FrIBr6 [C2/m] by r²SCAN+rVV10 shifted to the HSE06 gap => refractive index at 589 nm for light polarized at 29° to a 2.35, refractive index for 589 nm light polarised parallel to the b-axis 3.90, 589 nm refractive index for polarization 45° off the c-axis 4.91
Ag2Au4Zn5 [C2/m] by r²SCAN => average Ag Bader charge 0.01 e, average Au Bader charge -0.64 e, average Zn Bader charge 0.51 e
Sr4ZnIn3 [P4/mmm] by r²SCAN => PDOS(EF) of strontium 4d orbitals per eV per atom of Sr 0.47, PDOS(EF) of zinc 3d orbitals per eV per atom of Zn 0.005, PDOS(EF) of indium 5s orbitals per eV per atom of In 0.044, PDOS(EF) of indium 5p orbitals per eV per atom of In 0.65
BaGa3Cr9O19 [P63mc] by r²SCAN+U => electric field gradient (EFG) Vzz at barium nuclei -4.94 ×10²¹ V/m², EFG asymmetry parameter η at the Ba site 0.03, magnitude of e²qQ/h at the Ba site 28.2 MHz, highest pure quadrupole resonance frequency of barium 14.1 MHz